Compound & Symmetry & Case & Functional & Remark & Thin-film resistivity at 295 K and 5 nm thickness [micro-ohm cm] & Thin-film resistivity at 295 K and 10 nm thickness [micro-ohm cm] & Thin-film resistivity at 295 K and 20 nm thickness [micro-ohm cm] & Thin-film resistivity at 295 K and 50 nm thickness [micro-ohm cm] \\
\hline
NiAs-type platinum monobismuthide & P6$_3$/mmc & grain-boundary-free, perfectly rough surfaces (p = 0), orientationally averaged & r²SCAN with spin–orbit coupling + a Boltzmann size-effect model & not checked against measurements; its bulk resistivity comes from a calculation that missed its lab check & 26.6 & 21.2 & 18.3 & 16.7 \\